{"formula": "α phase of the clean GaAs(001)-c(4×4) surface", "case": "reaction PH2C(CH3)3(g) → PHC(CH3)3* + H* (dissociative adsorption; PHC(CH3)3 goes to the Ga atom and H to the As atom) at the two atoms of one dimer (bare Ga and bare As), mid-block dimer, 1.28 nm² periodic cell", "xc": "r²SCAN+rVV10", "P-Ga distance at the transition state (a bond that the reaction forms) [Å]": 2.34, "H-As distance at the transition state (a bond that the reaction forms) [Å]": 1.74, "P-H distance at the transition state (a bond that the reaction breaks) [Å]": 1.86, "lower bound on the transition state's imaginary frequency [cm-1]": 756}